crystal; space group; method; magnetization M [Bohr magnetons per atom]
MoCs2Cl4; P4/mmm; HSE06; 0.00
PtRbTe; P63/mmc; r²SCAN; 0.00